{"compound": "Ni₃PtCo₃Fe", "space_group": "P4mm, #99", "method": "BLYP", "remark": "doubtful: it includes the strain energy of another functional's geometry", "E_form [eV per atom]": 0.0}
{"compound": "MgZnO2", "space_group": "R3m", "system": "-2% biaxial strain in the (10-10) plane", "method": "PBE", "remark": "without LO-TO splitting", "highest Γ-point phonon frequency [1/cm]": 544}
{"compound": "SnHfS₄", "space_group": "C2/m, #12", "system": "-3.6% uniaxial strain along [001]", "method": "PBE+D3(BJ)", "remark": "doubtful: the gap is so narrow that the bands may be crossed or inverted", "computed minimum vertical band gap [eV]": 0.627}
{"compound": "AuBe", "space_group": "Pm-3m, #221", "method": "PW91", "density of electronic states g(E) within roughly 0.2 eV on either side of the Fermi level [states/eV per atom]": 0.235, "average electron speed at the Fermi level [10⁵ m/s]": 12.81}
{"compound": "AlW₃C₂", "space_group": "P6₃/mmc, #194", "method": "PET-OMat-S (machine-learned potential)", "arithmetic mean of the Voigt and Reuss shear moduli [GPa]": 100.8, "Young's modulus (Voigt–Reuss–Hill average) [GPa]": 264.2, "elastic stiffness coefficient c11 [GPa]": 357.6, "elastic stiffness coefficient c12 [GPa]": 140.2, "elastic stiffness coefficient c13 [GPa]": 192.1, "elastic stiffness coefficient c33 [GPa]": 326.7}
{"compound": "MgNaAs", "space_group": "P4/nmm, #129", "system": "-1.5% biaxial strain in the (001) plane", "method": "PBEsol", "remark": "without LO-TO splitting", "highest Γ-point phonon frequency [1/cm]": 315}
{"compound": "Pt₂Fe₅Ru", "space_group": "Cmmm, #65", "method": "LDA", "density of electronic states g(E) within roughly 0.2 eV on either side of the Fermi level [states/eV per atom]": 1.457, "spin polarization ratio near the Fermi energy [%]": -0.61, "largest local spin magnetic moment μ_spin [μB]": 2.652}
{"compound": "cubic SrMoO3", "space_group": "Pm-3m", "method": "PBEsol", "cell volume per atom [Å^3/atom]": 12}